Simulation summary

[r2SCAN] cubic Laves phase TiCo2, +1% biaxial strain in the (110) plane: density of states within about 0.2 eV of the Fermi level = 1.361 states/eV per atom, energy relative to the unstrained cell = 3.209 meV/atom, mean in-plane stress, positive in tension = 4.148 GPa
[optB86b-vdW] rhombohedral Cd2HgZn2S5 [#160]: calculated smallest direct gap = 0.624 eV
[WC] orthorhombic CaYSn2 [#38]: density of states within about 0.2 eV of the Fermi level = 0.640 states/eV per atom, mean Fermi velocity = 3.798 10⁵ m/s
[HSE06] trigonal RbNaZn2P2 [#164]: volume = 23.3 Å³ per atom
[WC] orthorhombic CsCuS [#63]: formation energy = -0.75 eV per atom
[PBEsol] trigonal Ba2CaSe3 [#164]: mean electron effective mass = 0.39 electron masses
[SevenNet-l3i5+D3(BJ) (machine-learned potential)] trigonal ordered Mg0.75Hg0.25O [#156]: elastic constant C44 = 21.90 GPa, Poisson's ratio (Hill average) = 0.368, longitudinal speed of sound in a polycrystal = 5.267 km/s, transverse speed of sound in a polycrystal = 2.410 km/s, elastic Debye temperature = 340.7 K
[HISS] tetragonal Mg3Sc4Zr [#123]: calculated band gap = 0.00 eV
[HSE06] hexagonal Mn2N [#194], at 6 GPa (remark: without LO-TO splitting): highest zone-center phonon frequency = 644 cm⁻¹
[PBEsol] hexagonal MoN2 [#187], at 10 GPa: lowest optical phonon at the zone centre (negative if imaginary) = 595.8 cm⁻¹, mean lattice thermal conductivity at 300 K = 195.7 W/(m K), lattice thermal conductivity across the c axis at 300 K = 179.4 W/(m K), lattice thermal conductivity along the c axis at 300 K = 228.2 W/(m K), mean lattice thermal conductivity at 300 K with a single isotope of each element = 281.0 W/(m K)
[LC-ωPBE] LiPbIrH6 [F-43m]: volume = 10.6 Å³ per atom
[PBEsol] TaNbCo6Al4 [I4/mmm], -2.25% biaxial strain in the (001) plane: volume = 11.7 Å³ per atom